Simulation summary

rearranged form of fluorinated rutile TiO2(110), with terminal F and bridging F, after replacing 5.2 O per nm² by 2 F each, reaction O(surface) + 2 HF(g) → 2 F(surface) + H2O(g), lateral cell area of 1.15 nm² by r2SCAN+rVV10 (remark: not checked against measurements; a rebuilt layer, which a real surface needn't reach; sensitive to the slab's thickness) → ΔE_r averaged over coverage from 0 to this value -0.99 eV, average reaction energy from 3.5 per nm² to this coverage -1.01 eV
wurtzite ZnO(0001), hydroxylated at 5.6 bridging OH per nm², with Br substituted for 0.9 OH per nm², reaction OH(surface) + HBr(g) → Br(surface) + H2O(g), lateral cell area of 1.08 nm² by r2SCAN+rVV10 (remark: not checked against measurements; a rebuilt layer, which a real surface needn't reach; the polar slab has an unscreened field) → ΔE_r averaged over coverage from 0 to this value -1.45 eV
low-quartz SiO2(0001), initially bare with surface Si-O-Si linkages, after 7.0 O per square nanometer are each substituted with 2 F, reaction O(surface) + 2 HF(g) → 2 F(surface) + H2O(g), lateral cell area of 1.44 nm² by rev-vdW-DF2//r2SCAN+rVV10 (remark: not checked against measurements; a rebuilt layer, which a real surface needn't reach) → ΔE_r averaged over coverage from 0 to this value -1.30 eV, average reaction energy from 4.9 per nm² to this coverage -0.70 eV
AlN(10-10), with one F on each top Al and one H on each top N, after replacing 1.1 N per nm² by 3 F each, reaction N(surface) + 3 HF(g) → 3 F(surface) + NH3(g), lateral cell area of 0.93 nm² by r2SCAN+rVV10 (remark: not checked against measurements; a rebuilt layer, which a real surface needn't reach) → ΔE_r averaged over coverage from 0 to this value -2.32 eV